Calculated properties

| compound | space group | case | theory | N(E) within ~0.4 eV of EF [states/eV per atom] |
|---|---|---|---|---|
| Y2ScGa9 | P4/mmm, No. 123 | neutral Y self-interstitial, calculated in a cell of 24 atoms | r2SCAN+SOC | 0.382 |